Calculated properties

| Formula | Space group | Case | Functional | Result |
|---|---|---|---|---|
| G-phase Co16Ge7Zr6 | - | - | r2SCAN meta-GGA | net magnetization 0.0 μB/atom |
| half-Heusler titanium nickel stannide (1 1 0) surface | - | no spin | r2SCAN meta-GGA | surface formation energy 2.0 J/m2 |
| Be17Ta2 | R-3m, #166 | - | r2SCAN meta-GGA | bulk modulus B 148 GPa |
| ZnGaAsS | R3m | (11-20) surface | r²SCAN+rVV10 | surface formation energy 0.7 J/m2 |